compound  functional  remark  result
vapor-phase conversion of Co(CO)3 into CoH2(CO)3 via H2 oxidative addition  transition-state theory with Eckart tunneling on PW6B95-D3(BJ)//ωB97X-D3(BJ)  the same calculation in ωB97M-V missed its lab check on rates; a lower saddle may exist; may be far slower at low pressure  log10 of the bimolecular rate constant in cm³/(molecule·s) at 100 °C (high-pressure limit) -18.4; log10 of the bimolecular rate constant in cm³/(molecule·s) at 200 °C (high-pressure limit) -17.0; log10 of the bimolecular rate constant in cm³/(molecule·s) at 300 °C (high-pressure limit) -16.0; log10 of the bimolecular rate constant in cm³/(molecule·s) at 400 °C (high-pressure limit) -15.3
gas-phase silylation Ni(CH2CHCH2)Cp + Si2H6 → Ni(SiH3)Cp + SiH3CH2CHCH2  transition-state theory with Eckart tunneling on ωB97M-V//ωB97X-D3(BJ)  not checked against measurements; needs a change of spin, so may be far slower  log10 of the HPL rate coefficient (cm³ molecule⁻¹ s⁻¹) on the singlet PES at 100 °C -21.9; log10 of the HPL rate coefficient (cm³ molecule⁻¹ s⁻¹) on the singlet PES at 200 °C -20.4; log10 of the HPL rate coefficient (cm³ molecule⁻¹ s⁻¹) on the singlet PES at 300 °C -19.3; log10 of the HPL rate coefficient (cm³ molecule⁻¹ s⁻¹) on the singlet PES at 400 °C -18.6